Computed values

With r2SCAN+rVV10, we obtain for Si0.7Na0.3O1.55 glass (remark: a learned potential made the glass; this method failed its lab check; its conductivities tend to be low) a κAF(300 K) of 0.823 W/(m K) and a thermal diffusivity D at T = 300 K of 0.447 mm²/s.

With r2SCAN+rVV10, we obtain for La0.53Hf0.47O1.735 glass (remark: a learned potential made the glass; this method failed its lab check; its conductivities tend to be low) a κAF(300 K) of 0.720 W/(m K) and a thermal diffusivity D at T = 300 K of 0.325 mm²/s.

Calculations on HfAlOxNy glass (Hf:Al = 55:45, O:N = 50:50) with r2SCAN+rVV10 (remark: a learned potential made the glass; this method failed its lab check; its conductivities tend to be low) yield a κAF(300 K) of 0.790 W/(m K) and a thermal diffusivity D at T = 300 K of 0.327 mm²/s.

With r2SCAN+rVV10, we obtain for Ge0.06Te0.34Se0.6 glass (remark: a learned potential made the glass; this method failed its lab check; its conductivities tend to be low) a κAF(300 K) of 0.132 W/(m K) and a thermal diffusivity D at T = 300 K of 0.108 mm²/s.